{"formula": "TiF3 adsorbate on the silicon-terminated (111) face of C54-structured TiSi2 already covered by 8.8 additional silicon atoms per square nanometer", "case": "slab cell with a surface area of 1.36 nm²", "xc": "rev-vdW-DF2", "remark": "this method missed its lab check on clean surfaces", "adsorption energy (negative if bound) [eV]": -1.63, "change in adsorption energy from the clean surface (positive if weaker) [eV]": 0.14}
{"formula": "dissociation of adsorbed SiBr3I into SiBr3* and I* on Si-terminated Mo3Si(110)", "xc": "harmonic transition-state theory on RPBE//rev-vdW-DF2", "remark": "DFT didn't follow the whole path", "log10 of the backward rate constant in s⁻¹ (300 °C, per site at unit coverages)": -0.7, "log10 of the reaction probability per collision from the gas (300 °C)": -8.1}
{"formula": "clean Co(0001) surface", "case": "tetrakis(dimethylamido)hafnium adsorbed on a full inhibitor layer of acetic acid (bound by AcOH → C2H3O2* + ½ H2; 6.8 per nm²), less one molecule per cell,, 1.47 nm² slab cell, gas phase at 10 Pa", "xc": "transition-state theory on r2SCAN+rVV10", "remark": "not checked against measurements; the inhibitors move aside, over an unknown barrier; with estimated vibrations", "log10 of the equilibrium fractional coverage by the intact molecule, ignoring reactions (250 °C)": -10.2}
{"formula": "amorphous In-Ga-Zn oxide (In:Ga:Zn = 2:2:1)", "case": "O atom (bonded to 1 Ga and 3 Zn; 3.99 Å from the defect) at interstitial H (charge +1; as a hydroxyl; nearest metals Ga at 2.5 Å, Zn at 2.6 Å, In at 2.8 Å, In at 2.8 Å and In at 3.0 Å)", "xc": "DFT (r2SCAN)", "remark": "not checked against measurements; a learned potential made the glass; without the cell's charged background, about 0.2 eV higher per unit of positive charge; with the core hole its sign may differ", "initial-state O 1s binding-energy shift (relative to its element's mean in the defect-free film) [eV]": 0.57, "initial-state O 1s binding-energy shift (relative to the same atom without the defect) [eV]": 0.19}
{"formula": "Σ19 (331)[1-10] symmetric tilt grain boundary in CsCl-type RuAl", "xc": "DFT (r2SCAN)", "remark": "not checked against measurements", "grain boundary energy [J/m²]": 1.684, "excess volume per area [Å]": 0.35}
{"formula": "low-density amorphous InGaZnO4 (5.24 g/cm³)", "case": "Ga atom (bonded to 4 O; 3.89 Å from the defect) at interstitial H (charge -1; as a hydroxyl; nearest metals Ga at 2.4 Å, Zn at 2.5 Å, Zn at 2.5 Å, In at 2.6 Å and In at 3.1 Å)", "xc": "DFT (r2SCAN)", "remark": "such values missed their lab check; a learned potential made the glass; metals trap two of the electrons, and in HSE06 such forms are almost never as stable as charge +1; includes a lasting rearrangement of the glass", "quadrupole coupling C_Q of ⁷¹Ga [MHz]": -10.7, "field-gradient asymmetry η": 0.72}
{"formula": "a-Si3N4 with 4.3 NH2/nm² and 4.3 NH/nm²", "case": "tetrakis(ethylmethylamido)hafnium adsorbed on a full inhibitor layer of acetylacetone (enol) (bound by Hacac + NH2* → C5H7O2* + NH3; 3.4 per nm²), 1.16 nm² slab cell, gas phase at 10 Pa", "xc": "transition-state theory on r2SCAN+rVV10", "remark": "not checked against measurements; one patch of a glass that a learned potential made; the slab has a lower form; with estimated vibrations", "log10 of the equilibrium fractional coverage by the intact molecule, ignoring reactions (250 °C)": -9.5}
{"formula": "aqueous [Ru(C2H6O2)(H2O)4]³⁺ ion", "case": "octahedral, doublet, ligand bound by 2 alcohol OH, protonated at coordinated alcohol O ×2; ligand, in any protonation state: ethylene glycol", "xc": "ωB97M-V/SMD//B3LYP-D4 with no outer waters", "HOMO energy [eV]": -10.657, "LUMO energy (may be a diffuse state) [eV]": -1.846, "continuum solvation energy [kJ/mol]": -1920.0, "dipole moment (about the center of mass) [D]": 7.62}
{"formula": "diamond-cubic Ge", "sg": "Fd-3m", "case": "interstitial As, charge -1", "xc": "DFT (PBEsol)", "remark": "from a small supercell, whose images affect the defect strongly; the host's gap nearly or wholly closes in this functional", "stretching force constant between As and Ge (the 7th nearest Ge) [eV/Å²]": 0.5}
{"formula": "gaseous SeHF", "case": "name: fluorohydridoselenium", "xc": "binary-encounter-Bethe (BEB) theory on Hartree-Fock orbitals with an ωB97M-V threshold", "remark": "not checked against measurements", "peak total electron-impact ionization cross section [Å²]": 5.06, "electron energy at the peak of the ionization cross section [eV]": 77}
{"formula": "HCl dissociation step (HCl* → Cl* + H*) on PtSi(011) with Si termination in the b < a < c setting", "xc": "r2SCAN+rVV10//rev-vdW-DF2", "remark": "the same calculation in rev-vdW-DF2 missed its lab check", "activation barrier from the adsorbed reactant [eV]": 0.11, "energy of the transition state relative to the gas-phase reactant [eV]": -0.15}
{"formula": "reaction SiH3Cl* → SiH3* + Cl* on Si-terminated NiSi2(111) precovered with 3.3 (EtCp) per nm²", "case": "slab cell with a surface area of 1.54 nm²", "xc": "optB88-vdW//rev-vdW-DF2", "remark": "the same calculation in rev-vdW-DF2 missed its lab check on clean surfaces' barriers; the layer has a lower arrangement that the search missed; the barrier may be too high, as the path starts above the reactants' lowest state; the surface itself rearranges; the search may have missed a lower arrangement of the layer; the clean surface's cell may differ in width", "energy of the transition state less that on the clean surface, both relative to the gas [eV]": 0.76}
{"formula": "amorphous SiO2 with 4.1 OH per nm²", "case": "reaction O-H* + HfI4 → O-HfI3* + HI at a full inhibitor layer of bis(dimethylamino)dimethylsilane (bound by SiMe2(NMe2)2 + H* → SiC4H12N* + C2H7N; 2.1 per nm²), less one molecule per cell,, 1.45 nm² cell", "xc": "r2SCAN+rVV10", "remark": "an unconfirmed saddle; one patch of a glass that a learned potential made; the reference layer relaxed to a lower form; the slab has a lower form", "reacting H-I distance at the transition state [Å]": 1.76, "reacting Hf-O distance at the transition state [Å]": 2.05, "reacting O-H distance at the transition state [Å]": 1.40, "reacting Hf-I distance at the transition state [Å]": 4.07}
{"formula": "SnF3(AsH3)⁺ formation from gas-phase SnF4(AsH3) (e⁻ + SnF4(AsH3) → SnF3(AsH3)⁺ + F + 2e⁻)", "xc": "ωB97M-V//ωB97X-D3(BJ)", "remark": "not checked against measurements", "thermochemical threshold energy at 0 K [eV]": 12.37}
{"formula": "non-crystalline In-Zn oxide of metal composition In:Zn = 1:2", "case": "In atom (bonded to 5 O; 3.91 Å from the defect) (the higher in coupling of 2 such) at an O vacancy (charge 0; the missing O was bonded to 2 In and 3 Zn; nearest metals Zn at 2.0 Å, In at 2.0 Å, Zn at 2.1 Å, In at 2.2 Å and Zn at 2.5 Å)", "xc": "LAK on r2SCAN geometries", "remark": "such values missed their lab check, which had only other elements; a learned potential made the glass; it may ionize in a larger cell", "quadrupole coupling C_Q of ¹¹⁵In [MHz]": 173}
{"formula": "monoclinic O2Zr", "sg": "#14", "case": "Fe interstitial (Fe_{i})", "xc": "r2SCAN with HSE06 band edges", "remark": "a lower state may be missing; a charge may not be stable; a further charge may be stable", "lowest stable charge [e]": -2}
{"formula": "wz-Zn0.67Mg0.33O with Y and compensating vacancies on 4.17% and 2.08% of the cation lattice sites, respectively", "case": "relaxed lattice parameters and positions (zero stress), one Zn29Mg16Y2O48 SQS, no configurational averaging", "xc": "DFT (LDA)", "remark": "not checked against measurements", "static permittivity perpendicular to c (at fixed strain)": 7.62, "static permittivity along c (at fixed strain)": 9.63}
{"formula": "YAl3N4", "sg": "Cm", "case": "interstitial B, an ordered alloy", "xc": "r2SCAN with HSE06 band edges", "remark": "a lower state may be missing; a charge may not be stable; the host's gap may be too narrow", "transition level above valence band (+1/0) [eV]": 3.10, "transition level below conduction band (+1/0) [eV]": 0.60, "transition level above valence band (0/-1) [eV]": 3.27, "transition level below conduction band (0/-1) [eV]": 0.44}
{"formula": "bare Cu(111) as against amorphous HfO2 with 6.7 × 10¹⁴ OH/cm²", "case": "initial uptake of methoxo(methyl)bis(methylcyclopentadienyl)hafnium after the inhibitor 3-hexyne (100 Pa; a full layer wherever it stays), precursor partial pressure 10 Pa", "xc": "transition-state theory on rev-vdW-DF2//r2SCAN+rVV10 (no better than guessing on published processes)", "remark": "this method missed its lab check on sticking probabilities; first steps on ideal surfaces, not a film's selectivity; one patch of a glass that a learned potential made; the limits are for a further step that takes 1 s or no time; this approach missed its lab check on selectivity; uptake on Cu(111) is rough; uptake on HfO2 may be too low", "lower limit of log10 of the uptake rate on Cu(111) over that on HfO2 (150 °C)": -7.8, "lower limit of log10 of the uptake rate on Cu(111) over that on HfO2 (350 °C)": -5.3, "upper limit of log10 of the uptake rate on Cu(111) over that on HfO2 (150 °C)": 0.4, "upper limit of log10 of the uptake rate on Cu(111) over that on HfO2 (350 °C)": 0.3}
{"formula": "CH3N(C)CH2CNC(ads) on Ni(111)", "xc": "r2SCAN+rVV10//rev-vdW-DF2", "remark": "the same calculation in rev-vdW-DF2 missed its lab check", "formation energy (against CH4(g), NH3(g) and H2(g)) [eV]": 7.75}
{"formula": "gas-phase dissociation (SiMe2OMe)2O → (CH3)2SiOSi(CH3)2OCH3 + OCH3", "case": "parent molecule: 1,3-dimethoxytetramethyldisiloxane", "xc": "B2GP-PLYP-D3(BJ)//ωB97X-D3(BJ)", "remark": "not checked against measurements", "bond dissociation energy at 0 K [eV]": 5.21}
{"formula": "aqueous reaction Si(NH2)(OH)2-NH2 + F⁻ (Si–N cleavage, SiN_x cluster model)", "case": "3 extra explicit H2O, [etchant] = 1 M, associative pathway", "xc": "DLPNO-CCSD(T)/CBS//B3LYP-D4 plus ωB97M-V/SMD solvation", "remark": "this method missed its lab check; in ωB97M-V/SMD it lies below a neighboring minimum, so is no barrier from that side", "Gibbs energy of the third transition state relative to the separated reactants (H transfer, 25 °C) [kJ/mol]": 34.3}
{"formula": "gas-phase reaction GaF3(NH3) → GaF3 + NH3", "xc": "a collision-limit estimate on ωB97M-V//PBE0-D3(BJ)", "remark": "not checked against measurements", "log10 of an upper bound on the high-pressure rate constant in s⁻¹ (200 °C)": 0.4, "log10 of an upper bound on the high-pressure rate constant in s⁻¹ (300 °C)": 3.3, "log10 of an upper bound on the high-pressure rate constant in s⁻¹ (400 °C)": 5.3}
{"formula": "NiO (100) surface, no adsorbates", "case": "etch step *OH + *OH → *O + H2O(g) (H2O forming from OH and a neighbouring OH; once the site has reacted with 2 HCl), 1.38 nm² slab cell", "xc": "transition-state theory on r2SCAN+rVV10", "remark": "not checked against measurements; no Hubbard U; the initial surface may have a lower form", "log10 of the rate constant of crossing the barrier in s⁻¹ (25 °C)": -14.6, "log10 of the rate constant of crossing the barrier in s⁻¹ (250 °C)": -2.7, "log10 of the rate constant of crossing the barrier in s⁻¹ (600 °C)": 3.7}
{"formula": "dissociation step *SiI3CH3 → *CH3 + *SiI3 on the (111) facet of Cu", "xc": "harmonic transition-state theory on r2SCAN+rVV10//rev-vdW-DF2", "remark": "the same calculation in rev-vdW-DF2 missed its lab check on barriers; the path may rise further; only an estimate, as no saddle converged; further bonds break past the saddle", "log10 of the forward rate constant in s⁻¹ (200 °C)": 11.4, "log10 of the forward rate constant in s⁻¹ (300 °C)": 11.6, "log10 of the forward rate constant in s⁻¹ (400 °C)": 11.6, "log10 of the backward rate constant in s⁻¹ (300 °C, per site at unit coverages)": 8.2, "log10 of the reaction probability per collision from the gas (300 °C)": 0.0}
{"formula": "OH-terminated amorphous Ta2O5 (4.7 OH nm⁻²)", "case": "reaction O-[C3H9Si]* + HfCl4 → O-HfCl3* + [C3H9Si]Cl at a full inhibitor layer of (dimethylamino)trimethylsilane (bound by SiMe3(NMe2) + H* → SiC3H9* + C2H7N; 3.9 per nm²), 1.27 nm² slab cell, gas phase at 10 Pa", "xc": "transition-state theory on optB88-vdW//r2SCAN+rVV10", "remark": "not checked against measurements; a higher saddle may lie on the way; one patch of a glass that a learned potential made; the slab has a lower form; with estimated vibrations", "log10 of the net rate per site in s⁻¹, ignoring competing reactions (150 °C)": -23.4, "log10 of the net rate per site in s⁻¹, ignoring competing reactions (250 °C)": -19.1, "log10 of the net rate per site in s⁻¹, ignoring competing reactions (350 °C)": -16.1}
{"formula": "Cr + Kr system (two neutral atoms in free space)", "case": "head-on approach along the lowest potential curve found, at the stated c.m. energy", "xc": "scalar-relativistic Hartree-Fock", "remark": "not checked against measurements", "distance of closest approach (at 1000 eV) [Å]": 0.565, "distance of closest approach (at 3000 eV) [Å]": 0.3904}
{"formula": "P(NH2)⁺ formation from gas-phase PH(NH2) (e⁻ + PH(NH2) → P(NH2)⁺ + H + 2e⁻)", "xc": "ωB97M-V//ωB97X-D3(BJ)", "remark": "not checked against measurements; a structure keeps a stray imaginary mode", "thermochemical threshold energy at 0 K [eV]": 10.64}
{"formula": "fluorosilicate glass (SiOF) with 7% F (modelled as Si36F8O68)", "case": "reaction Si-O + HCl → Si-Cl + H-O of one molecule with one Si-O bond, at one 1.62 Å bond picked for a low product, with the attacked Si bonded to 1 F and 3 O, and the leaving O to 2 Si at an angle of 135° to the bond, before the molecule comes", "xc": "r2SCAN+rVV10", "remark": "the glass is a bond-switching model", "Bader charge of the attacked Si [e]": 3.28, "Bader charge of the leaving O [e]": -1.63}
{"formula": "tetragonal rutile O2Sn", "case": "In substituting for Sn (In_{Sn}), charge state -1, free-carrier scattering neglected, directionally averaged", "xc": "r2SCAN + T-matrix and Boltzmann transport", "remark": "this method missed its lab check on dopants that give free carriers; the defect's scattering is probably a little low", "threshold defect concentration (lowering the lattice thermal conductivity at 300 K by 10%) [cm⁻³]": 1.7e+20}
{"formula": "Ru(0001), with a quarter layer of O in hcp hollows (2×2)", "case": "surface Ru atom (bonded to H and 9 Ru, and to C of the adsorbate; 1.2 Å below the adsorbate-free surface's top heavy atom) beside reacted AlHMe2 (split into CH4Al (on O and Ru) and CH3 (on Ru)), coverage 0.99 per nm²", "xc": "r2SCAN+rVV10", "remark": "other products may be lower", "bond length Ru-H [Å]": 1.98, "shortest bond length Ru-Ru [Å]": 2.58, "longest bond length Ru-Ru [Å]": 2.72, "bond length Ru-C (to the adsorbate) [Å]": 2.32}
{"formula": "the gas-phase dissociation Ir(N2) → Ir + N2", "xc": "PBE0-D3(BJ)//ωB97X-D3(BJ)", "remark": "not checked against measurements", "bond dissociation energy at 0 K [eV]": 1.04}